{"compound": "Ba2BeSiO2N2", "space_group": "#12", "method": "r²SCAN+rVV10", "crystal density [g/cm3]": 5.49, "decomposition energy (negative if stable) [meV per atom]": 29, "cohesive energy [eV/atom]": 5.74}
{"compound": "CsBa6Ru2Ir3O18", "space_group": "#12", "method": "r²SCAN+rVV10", "enthalpy of formation [eV/atom]": -1.97}
{"compound": "ZnSnSbAs", "space_group": "#9", "method": "r²SCAN+rVV10", "shear modulus [GPa]": 31, "E-modulus [GPa]": 78}
{"compound": "Ca3SbN", "space_group": "Cmcm", "system": "(130) surface", "method": "r2SCAN", "electron work function [eV]": 2.70}